[r²SCAN] TiNbVZn (P4mm): states at the Fermi level per eV per atom of its element (Ti 3d) = 1.09, states at the Fermi level per eV per atom of its element (Nb 4d) = 0.95, states at the Fermi level per eV per atom of its element (V 3d) = 1.34, states at the Fermi level per eV per atom of its element (Zn 3d) = 0.020
[r²SCAN] Y6Ag2S (P21/c): states at the Fermi level per eV per atom of its element (Y 4d) = 0.95, states at the Fermi level per eV per atom of its element (Ag 4d) = 0.049, states at the Fermi level per eV per atom of its element (S 3p) = 0.032
[r²SCAN] BaSrPdSi3 (Fmmm): states at the Fermi level per eV per atom of its element (Ba 5d) = 0.44, states at the Fermi level per eV per atom of its element (Sr 4d) = 0.50, states at the Fermi level per eV per atom of its element (Pd 4d) = 0.31, states at the Fermi level per eV per atom of its element (Si 3p) = 0.52
[r²SCAN+rVV10] Fr₂Cl₁₃ (P1̄): states at the Fermi level per eV per atom of its element (Cl 3p) = 0.085
[r²SCAN] Mn₇SnN₂ (P4/mmm): states at the Fermi level per eV per atom of its element (Mn 3d) = 0.52, states at the Fermi level per eV per atom of its element (Sn 5s) = 0.019, states at the Fermi level per eV per atom of its element (Sn 5p) = 0.30, states at the Fermi level per eV per atom of its element (N 2p) = 0.082
[r²SCAN] Y₆MnS₈ (Fm3̄m): states at the Fermi level per eV per atom of its element (Y 4d) = 0.48, states at the Fermi level per eV per atom of its element (Mn 3d) = 0.12, states at the Fermi level per eV per atom of its element (S 3p) = 0.046
[r²SCAN] Ba6MgSi2 (Immm): states at the Fermi level per eV per atom of its element (Ba 5d) = 0.34, states at the Fermi level per eV per atom of its element (Si 3p) = 0.12
[r²SCAN+U] Bi₄CoFe₃O₈(AsO₄)₄ (P1̄): states at the Fermi level per eV per atom of its element (O 2p) = 0.12